{"formula": "TaNiSi", "sg": "#189", "case": "neutral Ta monovacancy, 27-atom supercell, referenced to the pure elements", "xc": "SevenNet-l3i5 (machine-learned potential)", "formation energy E_f [eV]": 1.38}
{"formula": "MnTi3C2As2", "sg": "#156", "case": "neutral antisite Mn on the As sublattice (next to 6 Ti), 32-atom supercell, referenced to the pure elements", "xc": "DFT (PBEsol)", "formation energy E_f [eV]": 3.42}
{"formula": "LaFeSi3", "sg": "#107", "case": "neutral Fe self-interstitial, 25-atom supercell, referenced to the pure elements", "xc": "DFT-LDA", "remark": "doubtful: it includes the strain energy of another functional's geometry", "formation energy E_f [eV]": 0.00}
{"formula": "CdSe", "sg": "#160", "case": "neutral Li interstitial defect, 24-atom simulation cell, Se-rich chemical potentials", "xc": "BLYP+D3(BJ)", "remark": "doubtful: it includes the strain energy of another functional's geometry", "formation energy E_f [eV]": -0.29}
{"formula": "NaLi2BiBr6", "sg": "#146", "case": "neutral Li monovacancy (site 2 of 2), 40-atom supercell, referenced to the pure elements", "xc": "r2SCAN meta-GGA", "formation energy E_f [eV]": 4.23}
{"formula": "MgCdZn2O4", "sg": "#121", "case": "neutral antisite Zn on the Cd sublattice, 32-atom supercell, referenced to the pure elements", "xc": "PET-OMat-S (machine-learned potential)", "formation energy E_f [eV]": -0.82}
{"formula": "TaSn2", "sg": "#151", "case": "neutral antisite Ta on the Sn sublattice, 27-atom simulation cell, Ta-rich chemical potentials", "xc": "HSE06 hybrid DFT", "remark": "doubtful: it includes the strain energy of another functional's geometry", "formation energy E_f [eV]": 0.50}
{"formula": "Sr5Cu3", "sg": "Fmmm", "case": "neutral Cu vacancy (8-fold site), 32-atom cell, Cu-rich", "xc": "r2SCAN meta-GGA", "formation energy E_f [eV]": 0.27}
{"formula": "Rb2CuF5", "sg": "P4/mmm", "case": "neutral Cu interstitial, 32-atom cell, from the pure elements", "xc": "HSE06 hybrid DFT", "formation energy E_f [eV]": -3.65}
{"formula": "Hf4TaC5", "sg": "#166", "case": "neutral C monovacancy (site 1 of 3), 30-atom supercell, referenced to the pure elements", "xc": "r2SCAN meta-GGA", "remark": "doubtful", "formation energy E_f [eV]": 1.72}
{"formula": "WCo2Ni", "sg": "#123", "case": "neutral Co monovacancy, 32-atom supercell, referenced to the pure elements", "xc": "r2SCAN meta-GGA", "formation energy E_f [eV]": 1.83}
{"formula": "Yb5Sn3", "sg": "#140", "case": "neutral Sn monovacancy (10-fold site), 32-atom simulation cell, Sn-rich chemical potentials", "xc": "DFT (PBEsol)", "remark": "doubtful: it relaxed to a cell whose proportions differ from the given one's by over 8%", "formation energy E_f [eV]": 2.94}